Compound; Space group; Functional; Valence spin splitting [meV]; Conduction spin splitting [meV]; Conduction spin splitting coefficient α [eV Å]
SrBi2Ta2O9; Aea2; r²SCAN+SOC; 8; 5; 0.22